With DD-r²SCAN, we obtain for Ir at the Sn position in tetragonal rutile tin dioxide (total spin moment of 2 μB in the +1 charge state and 1 μB in the 0 charge state) (remark: such values missed their lab check) a vertical emission energy if radiative (electron capture at charge +1) of 1.08 eV, a vertical photoionization energy (electron release from charge 0) of 2.51 eV, a vertical emission energy if radiative (hole capture at charge 0) of 1.47 eV and a vertical photoionization energy (hole release from charge +1) of 2.91 eV.

With RPBE on r²SCAN geometries, we obtain for vacancy-mediated migration of vanadium in TiAl3 (titanium trialuminide) in No. 139 (from substitutional V on the Al sublattice plus an Al vacancy, the most stable pair having V on an Ti site) (remark: the same calculation in r2SCAN missed its lab check; a lower, disordered structure isn't counted; an upper bound) an activation energy of diffusion at a fixed vacancy concentration of 0.96 eV.